| Crystal | Symmetry | System | Theory | Remark | Result |
|---|---|---|---|---|---|
| C (carbon) | Fd$\bar{3}$m | substitutional Pd atom, charge state +1, 1 unpaired electron, free-carrier scattering neglected | r2SCAN + T-matrix and Boltzmann transport | this method missed its lab check on dopants that give free carriers; leaves out scattering by the defect's spin or reorientation; rough, as its spin state depends on the k-points | lattice thermal conductivity at 300 K for a defect concentration of 1 × 10¹⁷ cm⁻³ 2310 W/m-K; lattice thermal conductivity at 300 K for a defect concentration of 1 × 10¹⁸ cm⁻³ 2120 W/m-K; κ$_{lat}$(300 K) at a defect concentration of 1×10¹⁹ cm⁻³ 1350 W/m-K; κ$_{latt}$(300 K) at a defect concentration of 1×10²⁰ cm⁻³ 404 W/m-K |
| 3C-carborundum | F$\bar{4}$3m | B substitutional on Si, q = -1, defect density 1×10²⁰ cm⁻³, without phonon-carrier scattering | r2SCAN + T-matrix and Boltzmann transport | this method missed its lab check on dopants that give free carriers; the defect's scattering is probably a little low | phonon thermal conductivity at 300 K with defect-induced force-constant changes but no mass difference 441 W/m-K |
| zincblende indium monophosphide | F$\bar{4}$3m | Se substitutional on P, q = +1, defect density 1×10²⁰ cm⁻³, without phonon-carrier scattering | PBEsol (partly with r2SCAN force constants) + T-matrix and Boltzmann transport | the same calculation in r2SCAN missed its lab check on dopants that give free carriers; the defect's scattering is probably a little low | lattice thermal conductivity κ$_L$ at 300 K for a boundary mean free path of 20 nm 4.05 W/m-K; lattice thermal conductivity κ$_L$ at 300 K for a boundary mean free path of 100 nm 9.36 W/m-K; lattice thermal conductivity κ$_L$ at 300 K for a boundary mean free path of 1000 nm 18.7 W/m-K |
| ZnInGaO$_4$ (IGZO) | R3m | interstitial Fe atom, ordered structure, charge state +3, 5 unpaired electrons, free-carrier scattering neglected, defect concentration 1 × 10²⁰ cm⁻³ | HSE06 (partly with r2SCAN force constants) + T-matrix and Boltzmann transport | the same calculation in r2SCAN missed its lab check on dopants that give free carriers; the defect's scattering is probably a little low; leaves out scattering by the defect's spin or reorientation; the real, disordered material conducts heat much less well | κ$_L$ (⊥ c, 300 K) 17.5 W/m-K; κ$_{ph}$(300 K) along c 14.2 W/m-K |
| α-aluminum(III) oxide | R$\bar{3}$c | Y substitutional on Al, charge state 0, orientational average | HSE06 (partly with r2SCAN force constants) + T-matrix and Boltzmann transport | the same calculation in r2SCAN missed its lab check | lattice thermal conductivity at 300 K for a defect concentration of 1 × 10¹⁷ cm⁻³ 37.3 W/m-K; lattice thermal conductivity at 300 K for a defect concentration of 1 × 10¹⁸ cm⁻³ 37.1 W/m-K; κ$_{lat}$(300 K) at a defect concentration of 1×10¹⁹ cm⁻³ 35.1 W/m-K; κ$_{latt}$(300 K) at a defect concentration of 1×10²⁰ cm⁻³ 27.0 W/m-K; κ$_{ph}$ (T = 300 K, n$_{def}$ = 1 × 10²¹ cm⁻³) 13.2 W/m-K |
| cubic aluminium arsenide | - | O substitutional on As, defect charge +1, O in a relaxed off-site position, scattering by free carriers excluded, 1e20 defects per cm³ | r2SCAN + T-matrix and Boltzmann transport | this method missed its lab check on dopants that give free carriers; the defect's scattering is probably a little low | phonon thermal conductivity at 300 K with defect-induced force-constant changes but no mass difference 32.8 W/m-K |
| wurtzite AlN | P63mc | interstitial Na, charge +1, no free-carrier scattering, averaged over directions | HSE06 (partly with r2SCAN force constants) + T-matrix and Boltzmann transport | the same calculation in r2SCAN missed its lab check on dopants that give free carriers; the defect's scattering is probably a little low | lattice thermal conductivity at 300 K for a defect concentration of 1 × 10¹⁷ cm⁻³ 340 W/m-K; lattice thermal conductivity at 300 K for a defect concentration of 1 × 10¹⁸ cm⁻³ 337 W/m-K; κ$_{lat}$(300 K) at a defect concentration of 1×10¹⁹ cm⁻³ 313 W/m-K; κ$_{latt}$(300 K) at a defect concentration of 1×10²⁰ cm⁻³ 212 W/m-K; κ$_{ph}$ (T = 300 K, n$_{def}$ = 1 × 10²¹ cm⁻³) 91.1 W/m-K |
| AlSb | F-43m | P on Al's site, neutral | r2SCAN + T-matrix and Boltzmann transport | this method missed its lab check | lattice thermal conductivity at 300 K for a defect concentration of 1 × 10¹⁷ cm⁻³ 62.5 W/m-K; lattice thermal conductivity at 300 K for a defect concentration of 1 × 10¹⁸ cm⁻³ 59.7 W/m-K; κ$_{lat}$(300 K) at a defect concentration of 1×10¹⁹ cm⁻³ 45.4 W/m-K; κ$_{latt}$(300 K) at a defect concentration of 1×10²⁰ cm⁻³ 19.5 W/m-K; κ$_{ph}$ (T = 300 K, n$_{def}$ = 1 × 10²¹ cm⁻³) 5.63 W/m-K |
| cubic gallium monoarsenide | - | O substitutional on As, defects of charge +1, ignoring scattering from mobile carriers | HSE06 (partly with r2SCAN force constants) + T-matrix and Boltzmann transport | the same calculation in r2SCAN missed its lab check on dopants that give free carriers; the defect's scattering is probably a little low | lattice thermal conductivity at 300 K for a defect concentration of 1 × 10¹⁷ cm⁻³ 46.1 W/m-K; lattice thermal conductivity at 300 K for a defect concentration of 1 × 10¹⁸ cm⁻³ 45.4 W/m-K; κ$_{lat}$(300 K) at a defect concentration of 1×10¹⁹ cm⁻³ 40.0 W/m-K; κ$_{latt}$(300 K) at a defect concentration of 1×10²⁰ cm⁻³ 23.2 W/m-K; κ$_{ph}$ (T = 300 K, n$_{def}$ = 1 × 10²¹ cm⁻³) 8.84 W/m-K |
| MgO (magnesium monoxide) | Fm$\bar{3}$m | Zn substitutional on Mg, electrically neutral, 1x10^20 defects/cc | PBEsol (partly with r2SCAN force constants) + T-matrix and Boltzmann transport | the same calculation in r2SCAN missed its lab check | LTC at 300 K with the defect modelled solely by its mass difference ΔM 46.2 W/m-K; phonon thermal conductivity at 300 K with defect-induced force-constant changes but no mass difference 52.5 W/m-K |
| wurtzite zinc monoxide | P6$_3$mc | C substitutional on O, defect conc. 1E20/cm³, zero charge, 2 unpaired e⁻, directional avg. | HSE06 (partly with r2SCAN force constants) + T-matrix and Boltzmann transport | the same calculation in r2SCAN missed its lab check; leaves out scattering by the defect's spin or reorientation; the change in the bonds probably reaches beyond the atoms calculated; from a small supercell, whose images affect the defect strongly | LTC at 300 K with the defect modelled solely by its mass difference ΔM 54.1 W/m-K; phonon thermal conductivity at 300 K with defect-induced force-constant changes but no mass difference 32.7 W/m-K |
| BN | F-43m | P on B's site, charge +2, no free-carrier scattering, 1e20 defects/cm³ | HSE06 (partly with r2SCAN force constants) + T-matrix and Boltzmann transport | the same calculation in r2SCAN missed its lab check on dopants that give free carriers; the defect's scattering is probably a little low | lattice thermal conductivity κ$_L$ at 300 K for a boundary mean free path of 20 nm 59.5 W/m-K; lattice thermal conductivity κ$_L$ at 300 K for a boundary mean free path of 100 nm 156 W/m-K; lattice thermal conductivity κ$_L$ at 300 K for a boundary mean free path of 1000 nm 326 W/m-K |
| cubic boron monoarsenide | - | Al substitutional on B, neutral charge state | PBEsol (partly with r2SCAN force constants) + T-matrix and Boltzmann transport | the same calculation in r2SCAN missed its lab check | lattice thermal conductivity at 300 K for a defect concentration of 1 × 10¹⁷ cm⁻³ 1240 W/m-K; lattice thermal conductivity at 300 K for a defect concentration of 1 × 10¹⁸ cm⁻³ 1090 W/m-K; κ$_{lat}$(300 K) at a defect concentration of 1×10¹⁹ cm⁻³ 578 W/m-K; κ$_{latt}$(300 K) at a defect concentration of 1×10²⁰ cm⁻³ 186 W/m-K; κ$_{ph}$ (T = 300 K, n$_{def}$ = 1 × 10²¹ cm⁻³) 68.8 W/m-K |
| α-gallium sesquioxide | R$\bar{3}$c | Ge substitutional on Ga, q = +1, defect density 1×10²⁰ cm⁻³, without phonon-carrier scattering, orientational average | PBEsol (partly with r2SCAN force constants) + T-matrix and Boltzmann transport | the same calculation in r2SCAN missed its lab check on dopants that give free carriers; the defect's scattering is probably a little low | phonon thermal conductivity at 300 K with defect-induced force-constant changes but no mass difference 15.0 W/m-K |
| zincblende indium monoarsenide | F$\bar{4}$3m | Er substitutional on In, electrically neutral, 1x10^20 defects/cc | PBEsol (partly with r2SCAN force constants) + T-matrix and Boltzmann transport | the same calculation in r2SCAN missed its lab check; the host's gap nearly or wholly closes in this functional | LTC at 300 K with the defect modelled solely by its mass difference ΔM 17.9 W/m-K; phonon thermal conductivity at 300 K with defect-induced force-constant changes but no mass difference 11.8 W/m-K |
| zinc-blende BP | F-43m | interstitial As, charge -1, no free-carrier scattering, 1e20 defects/cm³ | PBEsol (partly with r2SCAN force constants) + T-matrix and Boltzmann transport | the same calculation in r2SCAN missed its lab check on dopants that give free carriers; from a small supercell, whose images affect the defect strongly | lattice thermal conductivity κ$_L$ at 300 K for a boundary mean free path of 20 nm 23.7 W/m-K; lattice thermal conductivity κ$_L$ at 300 K for a boundary mean free path of 100 nm 46.5 W/m-K; lattice thermal conductivity κ$_L$ at 300 K for a boundary mean free path of 1000 nm 70.5 W/m-K |